Computed values

At the harmonic transition-state theory on RPBE//rev-vdW-DF2 level, CH3CH* + O* -> CH3C* + OH* on Ru (10-11) shows a log10 of the forward rate coefficient in s⁻¹ per surface site at 200 °C, for unit coverages of the reactants of 3.4, a log10 of the forward rate coefficient in s⁻¹ per surface site at 300 °C, for unit coverages of the reactants of 5.3, a log10 of the forward rate coefficient in s⁻¹ per surface site at 400 °C, for unit coverages of the reactants of 6.6 and a log10(k_rev/s⁻¹) at 300 °C, per site at unit coverages of 3.3.